DD-PBE0 on HSE06 geometries gives the v<sub>Ge</sub>-P<sub>Ge</sub> complex in diamond-cubic germanium (at the measured lattice, charge -2, spin 1/2, about Cs symmetry, nucleus: Ge with 4 Ge at 2.45 to 2.49 Å, 4.33 Å from the atom with the most spin, mean of 2 alike) (remark: probably depends on the cell's size; sensitive to the k-mesh; the isotropic part lacks core polarization) an isotropic ⁷³Ge hyperfine coupling a of -7.80 MHz and an axial ⁷³Ge hyperfine coupling b (A∥ = a + 2b) of -1.97 MHz.